According to r2SCAN, N at the Σ13 (510)[001] symmetric tilt grain boundary in bcc Mo (interstitial, 1.32 solute atoms per nm²) has a min. N-Mo interatomic distance, d_min of 2.05 Å, a Bader charge on the nitrogen solute of -1.56 e and an expansion normal to the boundary relative to the clean boundary of 0.09 Å.